DFT results

We ran PET-OMAD-S (machine-learned potential) on ZnCdC2N4 [P2/m] and found that its energy of mixing from CdCN2 and ZnCN2 in the R-3m structure is 13.50 meV/atom.